First-principles data

Mg2Cd3S5 in R-3m, +1% biaxial strain in the (10-10) plane; r2SCAN; relative change in the (10-10) interplanar spacing -0.715 %
YSc2AlN4 in R-3m, +1.6% biaxial strain in the (10-10) plane; HSE06; relative change in the (10-10) interplanar spacing -0.967 %